{"formula": "wurtzite GaN doped with 8.33% Lu on the cation sites", "case": "(0001) film, in-plane biaxial strain 0%, a single quasi-random Ga44Lu4N48 configuration, best (lowest) unconstrained path found for reversing P in 48 f.u.", "xc": "HSE06 on r2SCAN+rVV10 geometries", "calculated band-gap energy (at the transition state) [eV]": 3.06}
{"formula": "unsupported (100) nanosheet comprising 8 cationic layers of t-ZrO2 (P42/nmc)", "case": "Miller indices referred to a 3.6 × 3.6 × 5.2 Å cell, 1 HCl adsorbed per 37 Å² surface cell on each side", "xc": "one-shot HSE06 on r2SCAN+rVV10 orbitals and geometries", "remark": "not checked against measurements; rough, as the bare film leaves this phase", "E_ads per HCl on the clean slab (negative if exothermic) [eV]": -1.651}
{"formula": "amorphous In-Ga-Zn-O (In:Ga:Zn = 1:1:4)", "case": "O atom (neighbours Ga at 1.84 Å (which has 3 O), Zn at 1.96 Å (4 O), In at 2.07 Å (6 O); 3.0 Å from the defect) at an O vacancy (charge 0; the missing O was bonded to 1 Ga and 2 Zn; nearest metals Zn at 1.5 Å, Ga at 1.6 Å, Zn at 1.8 Å, Zn at 3.4 Å and In at 3.6 Å)", "xc": "r2SCAN with a full core hole", "remark": "such values missed their lab check; a learned potential made the glass", "change in oxygen K-edge X-ray absorption onset energy from that of the same atom without the defect [eV]": -0.58, "ΔE_centroid (O K-edge XAS, relative to the same atom without the defect) [eV]": 0.21}
{"formula": "the gas-phase dissociation SiFClBrI⁺ → SiFClI + Br⁺", "xc": "ωB97M-V//ωB97X-D3(BJ)", "remark": "not checked against measurements", "dissociation energy D_0 [eV]": 5.67}
{"formula": "rutile tin(IV) oxide", "case": "Sn-site Ni (Ni_{Sn}), neutral defects, 1 × 10²⁰ cm⁻³, directionally averaged", "xc": "HSE06 (partly with r2SCAN force constants) + T-matrix and Boltzmann transport", "remark": "the same calculation in r2SCAN missed its lab check", "lattice thermal conductivity (T = 300 K, boundary mean free path Λ_b = 20 nm) [W/(m·K)]": 10.8, "lattice thermal conductivity (T = 300 K, boundary mean free path Λ_b = 100 nm) [W/(m·K)]": 19.8, "lattice thermal conductivity (T = 300 K, boundary mean free path Λ_b = 1000 nm) [W/(m·K)]": 31.3}
{"formula": "fluorinated α-Al2O3(0001), with 15.3 F per nm²", "case": "reaction AlH2* + F* + SiH4(g) → AlH3* + SiH3F(g) at a top Al atom (originally bonded to 3 O and 3 F), 1.37 nm² cell", "xc": "r2SCAN+rVV10", "remark": "not checked against measurements", "reaction energy of the ligand's uptake [eV]": 1.05}
{"formula": "zinc-blende InAs", "sg": "F-43m", "case": "interstitial Ti, with the pure elements as reservoirs", "xc": "r2SCAN+rVV10 with HSE06 band edges", "remark": "a lower state may be missing; not checked against measurements", "defect formation energy E^f for a mid-gap Fermi level [eV]": 0.33, "most stable charge state with the Fermi level at midgap [e]": 3}
{"formula": "Ga2O3", "sg": "C2/m", "case": "β-gallia-type structure, axes b < c < a, β = 104°, in tension along [10-1], other stresses relaxed", "xc": "HSE06 on r2SCAN geometries", "remark": "the same calculation in r2SCAN missed its lab check; in r2SCAN an instability sets in before the peak", "estimated ideal tensile strength σ_ideal at the r2SCAN peak-stress strain [GPa]": 14.2}
{"formula": "bare (110) face of molybdenum", "case": "reaction [C5H4N]* + Ru(EtCp)2 → EtCp* + [C5H4N]Ru(EtCp)* (Ru(EtCp)2 = bis(ethylcyclopentadienyl)ruthenium) at a full inhibitor layer of pyridine (bound by pyridine → C5H4N* + ½ H2; 4.6 per nm²), less one molecule per cell,, surface cell area 1.54 nm²", "xc": "r2SCAN+rVV10", "remark": "not checked against measurements; from a constrained structure, not a true saddle", "saddle-point energy relative to the isolated reactants [eV]": 2.90, "activation energy E_a referenced to the adsorbed state [eV]": 3.76}
{"formula": "Ge2 Ir2 La1", "sg": "No. 129", "case": "structure optimized with r2SCAN", "xc": "LAK", "Sharvin conductance per unit area through the (001) plane [×10¹⁵ S/m²]": 0.190, "Sharvin conductance per unit area through the (100) plane [×10¹⁵ S/m²]": 0.544, "Sharvin conductance per unit area through the (110) plane [×10¹⁵ S/m²]": 0.529, "Sharvin conductance per unit area through the (101) plane [×10¹⁵ S/m²]": 0.517, "Sharvin conductance per unit area through the (111) plane [×10¹⁵ S/m²]": 0.514}
{"formula": "amorphous In-Ga-Zn oxide (In:Ga:Zn = 5:1:3)", "case": "Zn atom (bonded to 4 O; 3.54 Å from the defect) at an O vacancy holding one H (charge -1; as H on metal; the missing O was bonded to 1 Ga and 2 Zn; nearest metals In at 1.6 Å, In at 1.8 Å, Zn at 1.9 Å, Zn at 3.5 Å and In at 3.6 Å)", "xc": "r2SCAN", "remark": "not checked against measurements; a learned potential made the glass; it may ionize in a larger cell; metals trap two of the electrons, and in HSE06 such forms are almost never as stable as charge +1; without the cell's charged background, about 0.2 eV higher per unit of positive charge; with the core hole its sign may differ", "initial-state Zn 1s core-level binding energy shift relative to the Zn average in the defect-free film [eV]": 0.14, "defect-induced initial-state shift in the Zn 1s binding energy of the same atom [eV]": 0.03}
{"formula": "P42/nmc tetragonal Hf0.5Zr0.5O2 containing 6.25% germanium on the metal sites", "case": "ε_xx = ε_yy = +3% referred to the polar phase's (111) plane, this phase's own lowest-energy orientation, one SQS realization, Hf15Zr15Ge2O64", "xc": "r2SCAN+rVV10", "remark": "this method missed its lab check; the tetragonal cell is distorted, and is tetragonal only on average", "relative energy ΔE (vs. monoclinic film) [meV per formula unit]": 5.1}